Computed values

Task: estimate the HSE result for a two-dimensional structure of HfSSe.
Answer: theoretical band gap 1.39 eV

Q: What does GGA-PBEsol give for Ga2AlSb3 (space group C2/m) (+2% biaxial strain in the (001) plane, other dimensions held)?
A: The theoretical band gap is 0.00 eV.